DFT results

r²SCAN predicts that WHf4N4 in I4/m, no. 87 (under biaxial strain of +1.2% in the (100) plane) has a density of states within about 0.2 eV of the Fermi level of 0.156 states/eV per atom and a mean in-plane stress, positive in tension of 6.178 GPa.
AM05 predicts that CrOF2 in P4/mmm (remark: not the ground state) has a density of states within about 0.2 eV of the Fermi level of 0.247 states/eV per atom, a mean Fermi velocity of 4.584 10⁵ m/s, a spin polarisation near the Fermi level of 90.01 % and a largest spin moment on one atom of 1.600 μB.
r²SCAN predicts that FeNi2Ga in P4/mmm has a density of states within about 0.2 eV of the Fermi level of 0.491 states/eV per atom, a mean Fermi velocity of 4.030 10⁵ m/s, a spin polarisation near the Fermi level of -27.57 % and a largest spin moment on one atom of 2.983 μB.
LDA (VWN) predicts that Ag5MgSr in I-4m2, no. 119 has a density of states within about 0.2 eV of the Fermi level of 0.387 states/eV per atom.
r²SCAN predicts that SnNbBa2O6 in P4/mmm, no. 123 has a density of states within about 0.2 eV of the Fermi level of 0.374 states/eV per atom.
WC gives CoCuAl2 in I4/mmm (-1% uniaxial strain along [110]) a density of states within about 0.2 eV of the Fermi level of 0.476 states/eV per atom.
OFR2 gives Cu2Co2MoNb3 in P4mm, no. 99 a density of states within about 0.2 eV of the Fermi level of 1.007 states/eV per atom.
r2SCAN-L predicts that Pt2Ag3Ti3 in R-3m, no. 166 has a density of states within about 0.2 eV of the Fermi level of 1.121 states/eV per atom.
N12 predicts that PdNiCuSb in Pmmm has a density of states within about 0.2 eV of the Fermi level of 0.672 states/eV per atom and a mean Fermi velocity of 4.621 10⁵ m/s.
GGA-PBEsol predicts that ordered LuTe0.5S0.5 in R-3m, no. 166 has a density of states within about 0.2 eV of the Fermi level of 0.349 states/eV per atom and a mean Fermi velocity of 3.954 10⁵ m/s.
r²SCAN gives MoHf3N3 in R3m, no. 160 (at p = 3 GPa) a density of states within about 0.2 eV of the Fermi level of 0.669 states/eV per atom.
mBEEF gives ZnPtHfMg in P42/mmc, no. 131 a density of states within about 0.2 eV of the Fermi level of 0.433 states/eV per atom.